Simulation summary

According to r2SCAN shifted to the HSE06 gap, TiCe2Li3Se6 (C2/m, No. 12) has a static refractive index n(0) of 2.35, an ε∞ of 5.50, a refractive index at 589 nm of 2.47, a long-wavelength birefringence of 0.143, a Δn at 589 nm of 0.185 and a photon energy at which the direct absorption coefficient reaches 1 μm⁻¹ of 2.34 eV. At the r2SCAN+U shifted to the HSE06 gap level, ScCeSrO4 (Cmc2_1, No. 36) shows a static refractive index n(0) of 1.92, an ε∞ of 3.69, a refractive index at 589 nm of 1.95, a long-wavelength birefringence of 0.045, a Δn at 589 nm of 0.046 and an Abbe number Vd of 46. At the r2SCAN shifted to the HSE06 gap level, Sr3H5Br (Cmcm, No. 63) shows a static refractive index n(0) of 1.91, an ε∞ of 3.65, a refractive index at 589 nm of 1.97, a long-wavelength birefringence of 0.012, a Δn at 589 nm of 0.018 and an Abbe number Vd of 20. According to r2SCAN shifted to the HSE06 gap, Mo2LuRbO8 (P-3m1, No. 164) has a static refractive index n(0) of 1.80, an ε∞ of 3.24, a refractive index at 589 nm of 1.84, a long-wavelength birefringence of 0.038, a Δn at 589 nm of 0.039 and an Abbe number Vd of 30.